1. (0001) surface of ruthenium with every fcc hollow occupied by one hydrogen atom, Co atom (in C3H2CoNO4; bonded to H, 3 C and N, and to Ru of the surface) of reacted Co(CO)3(NO) (turned into C3HCoNO4 (with H from the slab, on H and Ru)), coverage 0.99 per nm²: PBEsol ΔSCF on r2SCAN+rVV10 geometries (remark: not checked against measurements; other products may be lower; less sure for a transition metal in a compound) ΔEB(Co 2p3/2) with Φ of the adsorbate-free surface added, referenced to the Co site bonded to N and 3 C in gaseous Co(CO)3(NO) -2.59 eV
2. clean Si-Co-Si trilayer-terminated CoSi2(111), surface Co atom (bonded to 7 Si, and to C of the adsorbate; 0.3 Å below the adsorbate-free surface's top heavy atom) beside reacted W(CO)6 (split into C5O5W (on Co and Si) and CO (on Co)), coverage 0.91 per nm²: r2SCAN ΔSCF on r2SCAN+rVV10 geometries (remark: its lab check passed, but had no case like this; other products may be lower) Co 2p3/2 BE shift from the substrate signal 0.54 eV, initial-state component of the Co 2p3/2 binding energy shift with respect to the substrate line 0.63 eV, Co 2p3/2 core-level shift from the substrate line (final-state part only) -0.09 eV